1. InGaZnO4 (amorphous, low density, 5.24 g/cm³), Zn atom (bonded to 3 O at 1.86 to 1.97 Å), quenched sample no. 8, free of defects: LAK on r2SCAN geometries (remark: such values missed their lab check; a learned potential made the glass) quadrupole coupling C_Q of ⁶⁷Zn 53.8 MHz